Calculated properties

At the hybrid DFT (HSE06) level, the complex formed by a Si substitutional on Hf and a Cu interstitial in monoclinic hafnia [#14] (charge +2, spin 1/2, about C1 symmetry, nucleus: Cu with 5 O at 1.91 to 2.24 Å, 1 Si at 2.52 Å and 1 Hf at 2.74 Å, part of the defect and with the most spin) (remark: transition-metal guests' couplings missed their lab check; the orbital term is left out, and may be large) shows a dipolar ⁶³Cu hyperfine coupling A_dip (A∥ = A_iso + 2A_dip) of -268 MHz.

According to DD-PBE0 on HSE06 geometries, a Cu substitutional on Sn in rutile stannic oxide [#136] (charge 0, spin 3/2, about C2v symmetry, nucleus: Cu with 6 O at 1.92 to 2.08 Å, part of the defect and with the most spin) (remark: transition-metal guests' couplings missed their lab check; the ground state is unsure; the orbital term is left out, and may be large) has a dipolar ⁶³Cu hyperfine coupling A_dip (A∥ = A_iso + 2A_dip) of -12.6 MHz.